Simulation summary

LDA gives SiC3O8 (space group C2) (remark: doubtful: it includes the strain energy of another functional's geometry) a formation energy of -1.6 eV per atom.
PBE gives Ni2Ge (space group Pnma) ((100) plane strained biaxially by +1%) an electronic density of states near the Fermi level (within about 0.4 eV) of 0.513 states/eV per atom, a ΔE vs. the undeformed cell of 1.530 meV atom⁻¹ and an average in-plane stress (tensile positive) of 2.268 GPa.